At the HSE06 level, NaLaBe4N4 (space group I4/mcm, No. 140) shows a computed band gap Eg of 2.9 eV.
According to HSE06, LiTaN2 (space group I41/amd) has a computed band gap Eg of 0.8 eV.